First-principles data

Formula & Space group & Theory & Bulk modulus B [GPa] \\
\hline
Ba1 Cd1 O1 Se1 & P63mc & DFT (r2SCAN) & 51 \\
V2WO8 & Cm & r2SCAN+U & 97 \\
ReCoBe & Imma & DFT (r2SCAN) & 273 \\
Fe2NiSi & F-43m & DFT (r2SCAN) & 211 \\
Al1 Fe1 H6 K1 & Imma & DFT (r2SCAN) & 59 \\
As2 Cd1 & I4122 & DFT (r2SCAN) & 44 \\
Ge1 In2 Sb2 & C2/m & r2SCAN+rVV10 & 32 \\
Se1 Si2 & Cmcm & r2SCAN+rVV10 & 40 \\
Ge1 Se4 Y5 & I4/m & DFT (r2SCAN) & 79 \\
Ba3(AsO4)2 & R-3m & DFT (r2SCAN) & 78 \\
Li5 Mn3 O10 Ti2 & P-1 & r2SCAN+U & 121 \\
Mn3 Pt5 & Cmmm & DFT (r2SCAN) & 200 \\
CuHg2AlS4 & I-42m & DFT (r2SCAN) & 70 \\
Cd5TeS4 & I-4 & r2SCAN+rVV10 & 58 \\
Ba2 Co1 La2 O12 Te2 & R-3 & DFT (r2SCAN) & 108 \\
Cr1 S6 Ti3 & R-3 & DFT (r2SCAN) & 65 \\
As3 La1 Si1 & Pna21 & DFT (r2SCAN) & 57 \\
Bi4 Hg3 Sb2 & P-1 & r2SCAN+rVV10 & 26 \\
Be1 P4 Si2 Zn1 & I-4 & r2SCAN+rVV10 & 99 \\
β-ZrNBr & - & r2SCAN+rVV10 & 54 \\
Al1 Be4 Ni1 & F-43m & DFT (r2SCAN) & 149 \\
As1 Be1 Na1 & P63/mmc & r2SCAN+rVV10 & 49 \\
Al1 Mn1 Zr1 & Amm2 & DFT (r2SCAN) & 98 \\
Cs2 S3 Si1 & C2/m & DFT (r2SCAN) & 16 \\
Br2 I2 Sn1 & C2/c & r2SCAN+rVV10 & 8 \\
P2 Pd2 Pr1 & I4/mmm & DFT (r2SCAN) & 136 \\
Fe5CoAl6 & P2/m & DFT (r2SCAN) & 118 \\
Sr2Sn3O8 & P63mc & DFT (r2SCAN) & 107 \\
Ba2FeO4 & P21/c & DFT (r2SCAN) & 66 \\
TiCoBi & F-43m & DFT (r2SCAN) & 136 \\
PdP2 & C2/c & DFT (r2SCAN) & 121 \\
Mg1 O6 Ti2 Zn1 & R3 & DFT (r2SCAN) & 186 \\